* reaction Rh(acac)(CO)2* → Rh(CH3C(O)CHC(CH2)O)(CO)2* + H* on Rh(111) precovered with 7.6 CO per nm², 1.57 nm² cell, acac: acetylacetonate: harmonic transition-state theory on r2SCAN+rVV10//rev-vdW-DF2 (remark: the same calculation in rev-vdW-DF2 missed its lab check on clean surfaces' barriers; the barrier may be far too high, as the path may not begin at the reactant's lowest pose; the slab's lower magnetic state isn't used; may be too fast, as any rise to the separated fragments isn't counted) log10 of the forward rate constant in s⁻¹ at 200 °C 5.8, log10 of the forward rate constant in s⁻¹ at 300 °C 6.7, log10 of the forward rate constant in s⁻¹ at 400 °C 7.3, log10 of the reactive sticking coefficient at 300 °C, neglecting site blocking by the layer 0.0